AM05 run on diamond-cubic Ge (remark: doubtful: it includes the strain energy of another functional's geometry) finished: relative energy vs. the Pm3̄m polymorph = -205.7 meV atom⁻¹
DFT (PBEsol) run on CrNbTe4 (space group Cmmm) (remark: doubtful) finished: largest on-site spin moment = 2.430 μB
DFT (PBEsol) run on CdSc2O4 (space group Fd-3m) finished: static εr = 16
MACE-MPA-0 (machine-learned potential) run on WZrN₂ (space group P6̄, no. 174) finished: V/N = 12 Å³ per atom